DFT results

When a (10-10) slab of InY2 in No. 194 (9.2 Å slab) is calculated with PET-OMat-S (machine-learned potential), the surface energy is 1.01 J/m2.